Formula	Space group	System	Functional	Density of states within about 0.2 eV of the Fermi energy [states/eV per atom]
Sc2GeTe	R3m	(11-20) surface, 5.9 Å film	MS-B86bl	0.585
TaRhNiZn	I-4m2	(100) surface, 3.9 Å film	r²SCAN+rVV10	0.562